low-density amorphous InGaZnO4 (4.75 g/cm³), In atom (with a share of the trapped electrons; neighbours O at 2.11, 2.12 and 2.21 Å; nearest metal Zn at 2.64 Å; 1.87 Å from the defect) at an O vacancy (charge 0; the missing O was bonded to 2 In and 1 Zn; nearest metals Zn at 1.6 Å, In at 1.9 Å, In at 2.5 Å, Ga at 3.0 Å and Ga at 3.5 Å) / r2SCAN ΔSCF (remark: not checked against measurements; a learned potential made the glass) / In 3d core-level shift (CLS) from the mean In binding energy in the pristine film -0.15 eV